Calculated properties

O-vacancy defect with NH added, near the a-HfO$_{2}$/a-In$_{2}$O$_{3}$ heterointerface, a-In$_{2}$O$_{3}$ side of interface 1, d = 1.3 Å
functional: HSE06
remark: one site in one model; one charge is only metastable; the glass itself may hold the carrier; its depth differs with its charge; this method missed its lab check
transition level above valence band of amorphous In2O3 (+2/+1): 2.20 eV